1. BaNi₂Si in Pmmn: MACE-MPA-0 (machine-learned potential) lowest zone-centre optic mode frequency (negative when imaginary) 42.50 cm-1